DFT results

[PBEsol] CdPSe3, sheet, +2% biaxial strain in its plane: mean nearest-neighbour distance = 2.332 angstrom, geometric thickness (center to center of the outermost atoms) = 3.486 angstrom